Simulation summary

Formula & System & Functional & Remark & Result \\
\hline
Ta_Zn-doped Zn2SnO4 (P4122) at 6.25% site fraction, 1.5×10²¹ Ta/cm³ & charge-neutral periodic doping, site bonded to 6 oxygen atoms, cell fixed to the undoped r2SCAN lattice, dopant site symmetry 1, no spin-orbit interaction & LAK on r2SCAN geometries & not checked against measurements; its carriers are neither clearly free nor bound & theoretical lowest maj.-spin in-gap IB mean energy, E − E_VBM 0.11 eV; theoretical bottom of the lowest majority-spin impurity band in the gap, above the valence band edge 0.00 eV; theoretical lowest spin-majority gap impurity band, upper edge above the VBM 0.21 eV; electron occupancy of the lowest spin-up (majority) impurity band in the gap 100 %; Ta weight of the lowest majority-spin impurity band in the band gap 1 %; tantalum-neighbour weight of the lowest majority-spin impurity band in the gap 7 % \\
4H-SiC (P63mc) doped with vanadium to 1.3×10²¹ cm⁻³ (2.78% of the carbon sites) & periodic array of neutral dopants, hexagonal site beside 4 Si, at the undoped r2SCAN lattice, site symmetry m, no SOC & HSE06 on r2SCAN geometries & not checked against measurements; another form is close in energy, and other methods may prefer it & theoretical lowest maj.-spin in-gap IB mean energy, E − E_VBM 0.31 eV; theoretical bottom of the lowest majority-spin impurity band in the gap, above the valence band edge 0.22 eV; theoretical lowest spin-majority gap impurity band, upper edge above the VBM 0.42 eV; electron occupancy of the lowest spin-up (majority) impurity band in the gap 100 %; V weight of the lowest majority-spin impurity band in the band gap 48 %; vanadium-neighbour weight of the lowest majority-spin impurity band in the gap 19 % \\
MgZnO2 (Pmc21) with Sb on 12.5% of the Zn sites (2.6×10²¹ cm⁻³) & ordered alloy, periodic array of neutral dopants, at the undoped r2SCAN lattice, site symmetry m, no spin-orbit coupling & LAK on r2SCAN geometries & not checked against measurements; the host is distorted throughout the cell; another form is close in energy, and other methods may prefer it & theoretical lowest maj.-spin in-gap IB mean energy, E − E_VBM 1.00 eV; theoretical bottom of the lowest majority-spin impurity band in the gap, above the valence band edge 0.67 eV; theoretical lowest spin-majority gap impurity band, upper edge above the VBM 1.09 eV; electron occupancy of the lowest spin-up (majority) impurity band in the gap 100 %; Sb weight of the lowest majority-spin impurity band in the band gap 24 %; antimony-neighbour weight of the lowest majority-spin impurity band in the gap 60 % \\
α-Ga2O3 (R-3c) doped with Ce on 6.25% of the Ga sites (2.6×10²¹ cm⁻³) & neutral dopants in a periodic supercell, undoped r2SCAN lattice parameters, without SOC & HSE06 on r2SCAN geometries & not checked against measurements; the valence band edge is ill-defined & theoretical lowest maj.-spin in-gap IB mean energy, E − E_VBM 0.18 eV; theoretical bottom of the lowest majority-spin impurity band in the gap, above the valence band edge -0.02 eV; theoretical lowest spin-majority gap impurity band, upper edge above the VBM 0.30 eV; electron occupancy of the lowest spin-up (majority) impurity band in the gap 100 %; Ce weight of the lowest majority-spin impurity band in the band gap 7 %; cerium-neighbour weight of the lowest majority-spin impurity band in the gap 45 % \\
MgZnO2 (Pmc21) with Sb on 12.5% of the Mg sites (2.6×10²¹ cm⁻³) & ordered alloy, periodic array of neutral dopants, at the undoped r2SCAN lattice, site symmetry m, no spin-orbit coupling & r2SCAN & not checked against measurements; the host is distorted throughout the cell; another form is close in energy, and other methods may prefer it & theoretical lowest maj.-spin in-gap IB mean energy, E − E_VBM 0.50 eV; theoretical bottom of the lowest majority-spin impurity band in the gap, above the valence band edge 0.23 eV; theoretical lowest spin-majority gap impurity band, upper edge above the VBM 0.60 eV; electron occupancy of the lowest spin-up (majority) impurity band in the gap 100 %; Sb weight of the lowest majority-spin impurity band in the band gap 20 %; antimony-neighbour weight of the lowest majority-spin impurity band in the gap 57 % \\
GaAlAs2 (P-4m2) with O on 1.56% of the As sites (3.4×10²⁰ cm⁻³) & ordered alloy, periodic array of neutral dopants, at the undoped r2SCAN lattice, site symmetry mm2, no spin-orbit coupling & TASK on r2SCAN geometries & not checked against measurements; another form is close in energy, and other methods may prefer it & theoretical lowest maj.-spin in-gap IB mean energy, E − E_VBM 0.91 eV; theoretical bottom of the lowest majority-spin impurity band in the gap, above the valence band edge 0.68 eV; theoretical lowest spin-majority gap impurity band, upper edge above the VBM 1.00 eV; electron occupancy of the lowest spin-up (majority) impurity band in the gap 100 %; O weight of the lowest majority-spin impurity band in the band gap 8 %; oxygen-neighbour weight of the lowest majority-spin impurity band in the gap 43 % \\
AlSb (F-43m) with O on 1.56% of the Sb sites (2.7×10²⁰ cm⁻³) & periodic array of neutral dopants, at the undoped r2SCAN+rVV10 lattice, site symmetry 3m, no spin-orbit coupling & TASK on r2SCAN geometries & not checked against measurements & theoretical lowest maj.-spin in-gap IB mean energy, E − E_VBM 0.38 eV; theoretical bottom of the lowest majority-spin impurity band in the gap, above the valence band edge 0.23 eV; theoretical lowest spin-majority gap impurity band, upper edge above the VBM 0.42 eV; electron occupancy of the lowest spin-up (majority) impurity band in the gap 100 %; O weight of the lowest majority-spin impurity band in the band gap 6 %; oxygen-neighbour weight of the lowest majority-spin impurity band in the gap 26 % \\